Computed values

Calculations on Rb2PbThF8 in Pm with r2SCAN yield a formation energy from the elements of -3.51 eV per atom.
Calculations on hexagonal VMoB4 in P6/mmm, hexagonal with r2SCAN yield a formation energy from the elements of -0.52 eV per atom.
Calculations on orthorhombic CsMn3CdAs3 in P222_1, orthorhombic with r2SCAN yield a formation energy from the elements of -0.51 eV per atom.
With PBE, we obtain for tetragonal MnOF in P4_12_12, tetragonal a formation energy from the elements of -1.98 eV per atom.
With PBE, we obtain for tetragonal NaGaSe2 in I-42d, tetragonal (no spin) a formation energy from the elements of -0.86 eV per atom.
With r2SCAN, we obtain for monoclinic Sr7Sb4 in C2/m, monoclinic a formation energy from the elements of -1.07 eV per atom.
With r2SCAN, we obtain for cubic CsKTl2F6 in F-43m, cubic (no spin) a formation energy from the elements of -2.39 eV per atom.
With r2SCAN+U, we obtain for triclinic Co3F10 in P-1, triclinic a formation energy from the elements of -1.94 eV per atom.
With PBE, we obtain for hexagonal BaUN2 in P6_3/mmc, hexagonal a formation energy from the elements of -1.04 eV per atom.
Calculations on trigonal NaNiInF6 in P321, trigonal with r2SCAN+U yield a formation energy from the elements of -2.71 eV per atom.
Calculations on tetragonal cuprous sulfide in P4_32_12, tetragonal with r2SCAN yield a formation energy from the elements of -0.20 eV per atom. When Cu2S (chalcocite, P21/c) is measured, the formation enthalpy is -79.5 kJ/mol (298.15 K).
With r2SCAN, we obtain for Li3Ni3MnO8 in C2/m a formation energy from the elements of -1.64 eV per atom.
With r2SCAN+rVV10, we obtain for hexagonal ordered K0.5Na0.5S in P6_3/mmc, hexagonal a formation energy from the elements of -1.06 eV per atom.
With r2SCAN+U, we obtain for rhombohedral Mg4MnO5 in R-3m, rhombohedral a formation energy from the elements of -2.82 eV per atom.
With r2SCAN, we obtain for cubic Ru2WIn in Fm-3m, cubic a formation energy from the elements of 0.09 eV per atom.
Calculations on CsU2Se6 in Immm with r2SCAN yield a formation energy from the elements of -1.40 eV per atom.
Calculations on monoclinic Ba(OH)2·3H2O in Pm, monoclinic with r2SCAN yield a formation energy from the elements of -1.34 eV per atom. In the lab, Ba(OH)2(H2O)3 (Pnma) shows a formation enthalpy of -442 kcal/mol (298 K).
Calculations on cubic Tl3TaS4 in P-43n, cubic (no spin) with r2SCAN yield a formation energy from the elements of -0.72 eV per atom.
With r2SCAN+rVV10, we obtain for Ruddlesden-Popper rubidium tetrachlorocadmate a formation energy from the elements of -1.95 eV per atom.
Calculations on rock-salt sodium fluoride in Fm-3m, cubic with LDA yield a formation energy from the elements of -2.89 eV per atom. In experiments on it, the formation enthalpy is -573.6 kJ/mol (villiaumite, 298 K).
With HSE06, we obtain for rhombohedral Cs2GeI3Cl3 in R3m, rhombohedral a formation energy from the elements of -1.18 eV per atom.
Calculations on Sr2Mn2O5 in Pbam with r2SCAN yield a formation energy from the elements of -2.65 eV per atom.
With r2SCAN+D4, we obtain for monoclinic C2NCl3 in P2_1/m, monoclinic a formation energy from the elements of 0.10 eV per atom.
Calculations on ZrPtZn2 in Fm-3m with r2SCAN yield a formation energy from the elements of -0.59 eV per atom.
Calculations on monoclinic VIBr2 in C2/c, monoclinic with r2SCAN+rVV10 yield a formation energy from the elements of -0.98 eV per atom.
With r2SCAN, we obtain for triclinic Ca2Hf3Ta2O13 in P1, triclinic a formation energy from the elements of -3.50 eV per atom.
With PBE, we obtain for antiperovskite rubidium auride oxide a formation energy from the elements of -0.68 eV per atom.
With PBE, we obtain for hexagonal Be3Al2C3 in P6_3mc, hexagonal a formation energy from the elements of -0.12 eV per atom.
Calculations on monoclinic Li5AuO4 in C2/m, monoclinic with r2SCAN yield a formation energy from the elements of -1.66 eV per atom.
With r2SCAN, we obtain for tetragonal CaZrBi in P4/nmm, tetragonal a formation energy from the elements of -0.72 eV per atom.
Calculations on orthorhombic rubidium ferrite with r2SCAN+U yield a formation energy from the elements of -1.78 eV per atom.
Calculations on orthorhombic SnBrCl in Pnma, orthorhombic with PBE yield a formation energy from the elements of -0.92 eV per atom.